We ran RPBE on Al₂AsSb [R3m] (under biaxial strain of +2% in the (112̄0) plane) and found that its computed band gap is 0.20 eV.

We ran HSE06 on CdZn₂Ga₂O₆ [R3m] (lattice fixed to that of CdZn₂In₂O₆) and found that its computed band gap is 1.77 eV.

When InGaSSe [P6̄m2] ([0001] axis strained uniaxially by -2%) is calculated with LDA, the computed band gap is 0.43 eV.

We ran HSE06@PBE on Suzuki phase Li₆MgF₈ (under biaxial strain of -2% in the (110) plane) and found that its computed band gap is 10.87 eV.

We ran PBE+D3(BJ) on ZnSnO₂ [P4mm] (at p = 2 GPa) and found that its computed band gap is 1.06 eV.

We ran HSE06 on SnCdO2 [Pm] (at 1.5 GPa) and found that its computed band gap is 0.57 eV.

We ran PBEsol on ZrNbSi₂ [Pmm2] (lattice fixed to that of TiNbSi₂) and found that its computed band gap is 0.00 eV.

We ran BLYP on LaYAl₂O₆ [P4/mmm] (at p = 1.5 GPa) and found that its computed band gap is 3.27 eV.